Formula	Space group	System	Theory	Remark	Result
LiNbO3-type MgTiO3	R3c	-	r2SCAN+U	-	shear modulus of elasticity 93 GPa; tensile modulus 238 GPa
YTm3O6	Pm	-	HSE06	-	density 8.75 g cm⁻³; energy relative to competing phases 47 meV/atom
SrBa2C6F5	P-6m2	compare: mixture	LDA	-	DFT-LDA atomic volume 12.53 Å³ per atom; energy of formation ΔEf (DFT-LDA) -2.243 eV atom⁻¹
NiLaSrO4	I4mm	-	r2SCANh	the magnetic order is undecided	maximum local magnetic moment 1.35 μB; net magnetization 0.00 T; energy change from FM to the most stable non-FM ordering -5 meV per magnetic atom
GeSi2As3	P63/mcm	-	HSE06 with spin-orbit coupling where it matters, at 300 K	-	HSE06 hole DOS mass 0.37 m0
Sn8Si4TeSe5S10	P1	-	HSE06, on the structure from r2SCAN+rVV10, of the electrons alone, at long wavelengths	-	HSE06 birefringence 0.127; n_HSE06 2.801
Cs2HgZn2SnTe6	C2/c	-	r2SCAN+rVV10	-	volume 37.6 Å³ per atom
Mo3WBi12Te2O36	P1	-	r2SCAN, an upper bound	-	polar well depth 13.3 meV/atom; polarisation reversal barrier 13.3 meV/atom